At the binary-encounter-Bethe (BEB) theory on G0W0 levels//ωB97X-D3(BJ) level, gaseous BCl3(PMe3) (name: trichloro(trimethylphosphine)boron) (remark: not checked against measurements) shows an electron energy at the peak of the ionization cross section of 68 eV.
According to binary-encounter-Bethe (BEB) theory on G0W0 levels//ωB97X-D3(BJ), gaseous AlMe2(OtBu) (name: (tert-butoxo)dimethylaluminium) (remark: not checked against measurements) has an electron energy at the peak of the ionization cross section of 72 eV.
According to binary-encounter-Bethe (BEB) theory on G0W0 levels//ωB97X-D3(BJ), gaseous C2F3I (name: trifluoroiodoethylene) (remark: not checked against measurements) has an electron energy at the peak of the ionization cross section of 86 eV.
At the binary-encounter-Bethe (BEB) theory on G0W0 levels//ωB97X-D3(BJ) level, gaseous CCl3Br (name: bromotrichloromethane) (remark: not checked against measurements) shows an electron energy at the peak of the ionization cross section of 68 eV.
According to binary-encounter-Bethe (BEB) theory on Hartree-Fock orbitals with an ωB97M-V threshold, gaseous BCl2(NiPr2) (name: dichloro(diisopropylamino)borane) (remark: not checked against measurements) has an electron energy at the peak of the ionization cross section of 76 eV.
At the binary-encounter-Bethe (BEB) theory on G0W0 levels//ωB97X-D3(BJ) level, gaseous TeCl(NiPr2) (name: chloro(diisopropylamido)tellurium) (remark: not checked against measurements) shows an electron energy at the peak of the ionization cross section of 68 eV.
According to binary-encounter-Bethe (BEB) theory on G0W0 levels//ωB97X-D3(BJ), gaseous CFBr3 (name: tribromofluoromethane) (remark: not checked against measurements) has an electron energy at the peak of the ionization cross section of 69 eV.
According to binary-encounter-Bethe (BEB) theory on G0W0 levels//ωB97X-D3(BJ), gaseous SbH2Br (name: bromodihydridoantimony) (remark: not checked against measurements) has an electron energy at the peak of the ionization cross section of 56 eV.
According to binary-encounter-Bethe (BEB) theory on G0W0 levels//ωB97X-D3(BJ), gaseous PbI4 (name: lead tetraiodide) (remark: not checked against measurements; too low, as an outer core shell is left out) has an electron energy at the peak of the ionization cross section of 52 eV.
According to binary-encounter-Bethe (BEB) theory on G0W0 levels//ωB97X-D3(BJ), gaseous SbMe2(NEtMe) (name: (ethylmethylamido)dimethylantimony) (remark: not checked against measurements) has an electron energy at the peak of the ionization cross section of 68 eV.
According to binary-encounter-Bethe (BEB) theory on G0W0 levels//ωB97X-D3(BJ), gaseous SiFCl2Br (name: bromodichlorofluorosilane) (remark: not checked against measurements) has an electron energy at the peak of the ionization cross section of 74 eV.
At the binary-encounter-Bethe (BEB) theory on G0W0 levels//ωB97X-D3(BJ) level, gaseous GeH3I (name: iodogermane) (remark: not checked against measurements) shows an electron energy at the peak of the ionization cross section of 54 eV.
According to binary-encounter-Bethe (BEB) theory on G0W0 levels//ωB97X-D3(BJ), gaseous GeCl2(OH)2 (name: dichlorodihydroxygermane) (remark: not checked against measurements) has an electron energy at the peak of the ionization cross section of 78 eV.
According to binary-encounter-Bethe (BEB) theory on G0W0 levels//ωB97X-D3(BJ), gaseous InCl2(OPh) (name: dichloro(phenoxo)indium) (remark: not checked against measurements) has an electron energy at the peak of the ionization cross section of 75 eV.
According to binary-encounter-Bethe (BEB) theory on G0W0 levels//ωB97X-D3(BJ), gaseous Zn(CH2Ph)Cl (name: (benzyl)chlorozinc) (remark: not checked against measurements) has an electron energy at the peak of the ionization cross section of 74 eV.